{"formula": "fluorine atom adsorbed on the Al termination of NiAl(100)", "case": "weakest-bound F at 4.5 atoms/nm² (3/cell), most stable site, others still adsorbed", "xc": "rev-vdW-DF2", "remark": "metastable, as a structure with another adatom moved lies lower", "perpendicular height of fluorine measured from the outermost atoms of the clean surface [Å]": 1.37, "shortest d(F–Al) [Å]": 1.89, "d(F–F) to the nearest other atom of the adlayer [Å]": 3.20, "Bader charge on F [e]": -0.95}